Task: estimate the LAK on r2SCAN geometries result for an O atom (bonded to 1 In, 1 Ga and 1 Zn; 3.23 Å from the defect) at interstitial H (charge -1; as a hydroxyl; nearest metals Zn at 2.5 Å, In at 2.7 Å, In at 2.9 Å, Zn at 3.0 Å and In at 3.4 Å) in InGaZnO4 in a low-density amorphous state at 5.24 g/cm³ (remark: such values missed their lab check; a learned potential made the glass; the structure isn't a minimum in HSE06; it may ionize in a larger cell; metals trap two of the electrons, and in HSE06 such forms are almost never as stable as charge +1).
Answer: ¹⁷O quadrupole coupling constant (C_Q) -2.11 MHz